DFT results

Crystal; Case; Functional; Remark; E_t − E_v (+1/0), a-Al2O3 [eV]
defect complex of an oxygen vacancy and an added fluorine atom near the a-Al2O3/a-SiO2 heterointerface; in the amorphous Al2O3, 0.6 Å away from interface 1; TASK; "one site in one model; a metastable level in HSE06; includes a wider rearrangement of the stack; an unsure charge correction; the same calculation in HSE06 missed its lab check"; 4.89